Calculated properties

Formula & Symmetry & System & Theory & Result \\
\hline
LuScN$_{2}$ & R3m & - & HSE03 & computed direct band gap 1.458 eV \\
AlGa$_{2}$P$_{3}$Ge$_{3}$S$_{3}$ & P31m & - & r2SCAN+D3(BJ) & CBM effective mass 0.48 mₑ \\
PtAg3 & Pm-3m & at 2 GPa & PBEsol & mean carrier speed at the Fermi energy 8.136 10⁵ m/s \\
Sn$_{3}$S$_{5}$Se & P31m & +1.5% biaxial strain in the (0001) plane & HSE06+D3(BJ) & computed direct band gap 2.224 eV; strain energy E$_{s}$ 4.941 meV per atom; mean in-plane stress σ$_{∥}$ (positive = tensile) 2.320 GPa \\